First-principles data

Compound, Symmetry, Theory, Remark, Result
LiTaRuSn, #216, GGA-PBEsol, -, hole mass (harmonic mean over directions) 0.612 m_e; shear modulus (Hill average) 82.60 GPa; Young's modulus (Hill average) 214.2 GPa; elastic constant C11 250.6 GPa; elastic constant C12 137.9 GPa
Mg3CdO4, #156, GGA-PBEsol, -, hole mass (harmonic mean over directions) 1.122 m_e; shear modulus (Hill average) 36.18 GPa; Young's modulus (Hill average) 98.22 GPa; elastic constant C11 162.5 GPa; elastic constant C12 92.76 GPa
Cd2Mg3ZnO6, #1, r²SCAN, doubtful, hole mass (harmonic mean over directions) 0.997 m_e
AuSbO4, #15, PBEsol+D3(BJ), doubtful, hole mass (harmonic mean over directions) 4.133 m_e
Mg2PbO4, #227, DFT-LDA, -, hole mass (harmonic mean over directions) 1.552 m_e
K2CaZnF6, Fm-3m, r²SCAN, doubtful, hole mass (harmonic mean over directions) 2.099 m_e
CaInAlCl6, #149, GGA-PBEsol, doubtful, hole mass (harmonic mean over directions) 0.747 m_e
Cd3HgZn2Se6, #8, GGA-PBEsol, -, hole mass (harmonic mean over directions) 0.104 m_e; shear modulus (Hill average) 18.56 GPa; Young's modulus (Hill average) 50.06 GPa; highest zone-centre vibration of the computed cell 211.8 cm⁻¹; Poisson's ratio (Hill average) 0.348; longitudinal speed of sound in a polycrystal 3.634 km/s